First-principles data

HSE06 ΔSCF on r2SCAN+rVV10 geometries predicts that a surface Zn atom (bonded to 3 O, and to O of the adsorbate; 3.4 Å below the adsorbate-free surface's top heavy atom) beside the adsorbed product of the step O-Zr(NEtMe)3* + H2O → O-Zr(NEtMe)2(OH)* + HNEtMe (earlier: Zr(NEtMe)4 binds at O-H and loses NEtMe as HNEtMe) on amorphous InGaZnO4 with 6.9 OH per nm² (coverage 0.86 per nm²) (remark: its lab check passed, but had no case like this; one small patch, and a learned potential made the glass; the surface is metastable, as it has a lower form; the product may have lower forms) has a Zn 2p3/2 binding energy shift relative to the substrate peak of 0.03 eV.